compound  case  functional  remark  result
reduced-density amorphous InGaZnO4 (ρ = 5.53 g cm⁻³)  O atom (bonded to 1 In, 1 Ga and 1 Zn; 3.34 Å from the defect) at an O vacancy with one H 2.5 Å away (charge -1; as H on metal; the missing O was bonded to 4 In; the metals nearest to the vacant site are In at 1.9 Å, In at 2.0 Å, In at 2.5 Å, In at 2.7 Å and Ga at 3.6 Å)  r2SCAN  such values missed their lab check; a learned potential made the glass; metals trap two of the electrons, and in HSE06 such forms are almost never as stable as charge +1; includes a lasting rearrangement of the glass  quadrupole coupling C_Q of ¹⁷O 5.52 MHz; field-gradient asymmetry η 0.31
amorphous Ga-Zn-O with Ga:Zn = 2:1  O atom (bonded to 3 Ga; 2.88 Å from the defect) at an O vacancy holding two H (charge 0; as two H on metals; the missing O was bonded to 2 Ga and 1 Zn; nearest metals Ga at 1.7 Å, Zn at 1.8 Å, Ga at 2.1 Å, Ga at 3.0 Å and Ga at 3.3 Å)  LAK on r2SCAN geometries  such values missed their lab check; a learned potential made the glass  quadrupole coupling C_Q of ¹⁷O 3.96 MHz